{"formula": "HfV3Bi2", "sg": "Cmcm", "xc": "optPBE-vdW", "remark": "doubtful: it includes the strain energy of another functional's geometry", "heat of formation [eV per atom]": 0.07}
{"formula": "Hg2Mg2Zn2SSe5", "sg": "Cm, #8", "xc": "PET-OMAD-S (machine-learned potential)", "heat of formation [eV per atom]": -0.69}